As4SeS3Cl4 [Cm, No. 8]
functional: r²SCAN+D3(BJ)
mean bond length at the S site for 3-fold coordination: 2.480 angstrom
mean bond length at the Se site for 3-fold coordination: 2.575 angstrom

ScSb2Se2S2Br [C2/m, No. 12]
functional: DFT-r2SCAN
mean bond length at the S site for 3-fold coordination: 2.587 angstrom
mean bond length at the Se site for 3-fold coordination: 2.692 angstrom

Pt4Te3SSe4 [Cm, No. 8]
functional: r²SCAN+D3(BJ)
mean bond length at the S site for 3-fold coordination: 2.463 angstrom
mean bond length at the Te site for 3-fold coordination: 2.663 angstrom

Ge2PtSe3S3 [Cm, No. 8]
functional: r²SCAN+rVV10
mean bond length at the S site for 3-fold coordination: 2.408 angstrom
mean bond length at the Se site for 3-fold coordination: 2.525 angstrom

BeInAlSeS3 [P1, No. 1]
functional: DFT-r2SCAN
mean bond length at the S site for 3-fold coordination: 2.290 angstrom

K2Y2SeS3 [Cm, No. 8]
functional: DFT-r2SCAN
mean bond length at the S site for 3-fold coordination: 2.771 angstrom
mean bond length at the Se site for 3-fold coordination: 2.873 angstrom

Sn3Ge3S4Te2 [Cm, No. 8]
functional: DFT-PBEsol
mean bond length at the S site for 3-fold coordination: 2.678 angstrom

Rb3Cr3Se2S4 [P1]
functional: DFT-HSE06
mean bond length at the S site for 3-fold coordination: 2.469 angstrom

Rb2Zn2OS2 [C2/m]
functional: DFT-HSE06
mean bond length at the S site for 3-fold coordination: 2.429 angstrom

Au2CdSiSeS2Te [Cm]
functional: DFT-HSE06
mean bond length at the S site for 3-fold coordination: 2.370 angstrom
mean bond length at the Se site for 3-fold coordination: 2.435 angstrom

Hf2TiSeS5 [Cm]
functional: r²SCAN+D3(BJ)
mean bond length at the S site for 3-fold coordination: 2.503 angstrom
mean bond length at the Se site for 3-fold coordination: 2.620 angstrom

In3GaTeSe2S [Pm, No. 6]
functional: DFT-r2SCAN
mean bond length at the S site for 3-fold coordination: 2.495 angstrom
mean bond length at the Se site for 3-fold coordination: 2.629 angstrom

Ti3S2O4 [C2/m, No. 12]
functional: r²SCAN+D3(BJ)
mean bond length at the S site for 3-fold coordination: 2.435 angstrom
mean bond length at the O site for 3-fold coordination: 1.958 angstrom

W4Se5STe2 [Cm, No. 8]
functional: r²SCAN+rVV10
mean bond length at the S site for 3-fold coordination: 2.425 angstrom
mean bond length at the Se site for 3-fold coordination: 2.536 angstrom

Sb4Te4Se3S [P1, No. 1]
functional: DFT-PBEsol
mean bond length at the S site for 3-fold coordination: 2.676 angstrom

Sb2Te2SeS [P-1]
functional: DFT-PBEsol
mean bond length at the S site for 3-fold coordination: 2.672 angstrom

Sb4Te4SeS3 [P1, No. 1]
functional: DFT-PBEsol
mean bond length at the S site for 3-fold coordination: 2.672 angstrom

W2Al2SO7 [Imm2, No. 44]
functional: DFT-r2SCAN
mean bond length at the S site for 3-fold coordination: 2.292 angstrom

W2Mo2Se7S [P1, No. 1]
functional: r²SCAN+D3(BJ)
mean bond length at the S site for 3-fold coordination: 2.407 angstrom

Rb3Cr3TeS5 [Cm]
functional: DFT-HSE06
mean bond length at the S site for 3-fold coordination: 2.478 angstrom
mean bond length at the Te site for 3-fold coordination: 2.715 angstrom

Ge2SeS [Pmc21]
functional: r²SCAN+rVV10
mean bond length at the S site for 3-fold coordination: 2.438 angstrom

ZnInGaSe2STe [P1, No. 1]
functional: DFT-r2SCAN
mean bond length at the S site for 3-fold coordination: 2.389 angstrom

MgIn2S2Te2 [C2, No. 5]
functional: DFT-r2SCAN
mean bond length at the S site for 3-fold coordination: 2.502 angstrom

Zn4Se3SF4 [P1, No. 1]
functional: DFT-r2SCAN
mean bond length at the S site for 3-fold coordination: 2.293 angstrom

ordered SnSe0.25S0.75 [Cm, No. 8]
functional: r²SCAN+rVV10
mean bond length at the S site for 3-fold coordination: 2.660 angstrom
mean bond length at the Se site for 3-fold coordination: 2.810 angstrom

MgInAlSe3S [P1, No. 1]
functional: DFT-r2SCAN
mean bond length at the S site for 3-fold coordination: 2.406 angstrom

Li2SnGeSe2S2 [Cm, No. 8]
functional: DFT-HSE06
mean bond length at the S site for 3-fold coordination: 2.430 angstrom
mean bond length at the Se site for 3-fold coordination: 2.504 angstrom